{"compound": "reduced-density amorphous InGaZnO4 (ρ = 4.75 g cm⁻³)", "system": "O atom (bonded to 2 In and 1 Zn; 3.43 Å from the defect) at interstitial H (charge +1; as a hydroxyl; nearest metals Zn at 2.5 Å, In at 2.6 Å, Ga at 2.6 Å, Zn at 2.6 Å and Zn at 2.8 Å)", "method": "HSE06 on r²SCAN geometries", "remark": "such values missed their lab check; a learned potential made the glass; includes a lasting rearrangement of the glass", "NQCC C_Q for ¹⁷O [MHz]": 5.22}